Computed values

FeCoAl2 (Pmma) by r²SCAN -> colour CIELAB (L*) 76, colour CIELAB (a*) -3, colour CIELAB (b*) 7, colour CIELAB (C*) 7
V3B3C (Cmcm) by r²SCAN -> reflectance (450 nm) 50 %, reflectance (550 nm) 57 %, reflectance (633 nm) 57 %, reflectance (650 nm) 58 %
SrYSi3 (Cmcm) by r²SCAN -> states at the Fermi level 0.51 per eV per atom
SrPd6Bi4 (P-6m2) by r²SCAN -> reflectance (450 nm) 44 %, reflectance (550 nm) 48 %, reflectance (633 nm) 57 %, reflectance (650 nm) 59 %
Ta2FeB2 (Immm) by r²SCAN -> interband ε2 (0.5 eV) 45, interband ε2 (0.75 eV) 38, interband ε2 (1 eV) 35, interband ε2 (1.25 eV) 32, interband ε2 (1.5 eV) 26, interband ε2 (2 eV) 18
C10H20CuN2O6 (P21/c) by r2SCAN+rVV10 -> energy above hull 124 meV/atom, cohesive energy 4.43 eV/atom, density 1.58 g/cm³
Y4RhSb (C2/c) by r²SCAN -> states at Fermi level with spin-orbit coupling 0.50 per eV per atom
CaNi2Ga (R-3m) by r²SCAN -> formation energy -0.38 eV/atom
HfCo4Rh (F-43m) by r²SCAN -> unscreened plasma energy of free electrons 3.34 eV, lowest plasmon 9.58 eV, plasmonic quality −ε1/ε2 at 633 nm 0.32, sunlight absorbed by an opaque piece 35 %, daylight through a 10 nm film 22 %, mean interband ε2 from 800 to 2500 nm 64
La3Ni2Ga4 (C2/m) by r²SCAN -> resistivity times mean free path along worst axis 52.7 ×10⁻¹⁶ Ω m²
EuGa2Al2 (I4/mmm) by r²SCAN -> interband ε2 (3 eV) 21, interband ε2 (5 eV) 6.4
Na6ZrO5 (I4mm) by r²SCAN -> formation energy -2.07 eV/atom
Ba6P3S (P21/c) by r2SCAN+rVV10 -> magnetisation 0.031 T, spin polarisation at Fermi level 90 %
Y3RuAu2 (P4/mmm) by r²SCAN -> states at Fermi level with spin-orbit coupling 0.57 per eV per atom
LaRu2GeN (Cmcm) by HSE -> calculated band gap 0.00 eV
Tm4Ni2InGe4 (C2/m) by r²SCAN -> interband ε2 (3 eV) 15, interband ε2 (5 eV) 9.5
CaAg2Ga2 (P4/nmm) by r²SCAN -> field gradient Vzz (Ca) 1.00 ×10²¹ V/m², field gradient's asymmetry (Ca) 0.00, quadrupole coupling size (Ca) 0.987 MHz, highest NQR line (Ca) 0.211 MHz
K3YNp2S6 (C2/m) by r2SCAN+rVV10 shifted to the HSE06 gap -> calculated onset above band gap 0.21 eV, onset of direct absorption at 10 per μm 2.06 eV, direct absorption at 589 nm 11 per μm, efficiency of an ideal solar cell 0.5 μm thick by direct absorption 23.3 %
Mg4In3Bi (Pmma) by r²SCAN -> states at the Fermi level per eV per atom of its element (In 5s) 0.12, states at the Fermi level per eV per atom of its element (In 5p) 0.47, states at the Fermi level per eV per atom of its element (Bi 6s) 0.039, states at the Fermi level per eV per atom of its element (Bi 6p) 0.40
La3PdCu2In3 (P-62m) by r²SCAN -> colour CIELAB (L*) 80, colour CIELAB (a*) -2, colour CIELAB (b*) 4, colour CIELAB (C*) 5
Mn5SnCl12 (C2/m) by r2SCAN+U+rVV10 -> mean Bader basin volume (Mn) 11.4 Å³, mean Bader basin volume (Sn) 21.2 Å³, mean Bader basin volume (Cl) 29.2 Å³
SrGaF5 (C2/c) by r²SCAN -> gap slope with pressure 73.3 meV/GPa, calculated gap slope with log volume -5.04 eV, calculated least direct gap slope with log volume -5.04 eV, hydrostatic bulk modulus 68.8 GPa
C16H26B2N2O8 (P1) by r2SCAN+rVV10 -> volume 8.3 Å³/atom
LaZrS3 (Pnma) by HSE -> sizes of the largest moments within atomic spheres (Zr) 0.24 μB
RbNbCl6 (C2/c) by r2SCAN+rVV10 -> shear modulus 9.4 GPa, Young's modulus 23.7 GPa, Poisson ratio 0.26, density 3.05 g/cm³, hydrostatic bulk modulus 16.3 GPa, universal anisotropy index 0.21
BaSrNH (R3m) by r²SCAN -> distance to the next valence band 0.02 eV
TbCoH4 (Cmcm) by r²SCAN (remark: 4f levels left out) -> energy above hull 0.0 meV/atom, density 7.44 g/cm³, net moment without 4f moments 0.00 μB per formula unit
Sr2B5O9(OH) (P21/c) by r²SCAN -> hole mass (at 5° from the normal to the ab plane) 8.6 m_e, hole mass (along b) 12 m_e, hole mass (at 5° from a) 24 m_e
Rb2BO3 (P63/mmc) by r2SCAN shifted to the HSE06 gap -> refractive index at 589 nm (across c) 2.96, refractive index at 589 nm (along c) 1.50
La2Ni2Sn3 (Cmcm) by r²SCAN -> electrons per atom (filled shells, Sn 5s) 1.4, band centre from the Fermi level (filled shells, Sn 5s) -7.45 eV, electrons per atom (filled shells, Sn 5p) 2.8, band centre from the Fermi level (filled shells, Sn 5p) -2.43 eV
SrMg5In2 (Immm) by r²SCAN (remark: metallic, and in good metals electrons carry most of the heat) -> bulk over shear modulus 1.70, longitudinal sound speed 4.41 km/s, transverse sound speed 2.53 km/s, mean sound speed 2.81 km/s, Debye temperature 280 K, minimum lattice thermal conductivity 0.59 W/(m K)
MnCr2Se2S2 (F-43m) by HSE -> calculated least direct gap 2.03 eV